r2SCAN ΔSCF run on cubic BAs (F-43m), As on B's site next to Si on B's site, charge -1, atom: As with 3 B at 2.04 to 2.06 Å and 1 As at 2.72 Å, bonded to the defect's own As (remark: such values missed their lab check; one k-point can split like atoms by about 0.3 eV) finished: As 3d core-level shift relative to the perfect crystal = -1.45 eV, initial-state contribution to the As 3d core-level shift relative to the perfect crystal = -1.21 eV, final-state term of the As 3d CLS (referenced to the defect-free bulk) = -0.24 eV
HSE06 ΔSCF on r2SCAN geometries run on GaN, boron substituting for gallium next to arsenic substituting for nitrogen (B_Ga–As_N), charge +2, atom: As with 1 N at 2.10 Å, 1 B at 2.16 Å and 3 Ga at 2.30 to 2.49 Å, part of the defect (remark: such values missed their lab check) finished: ΔE_B(As 3d) relative to As_Ga (q = +2) = -2.95 eV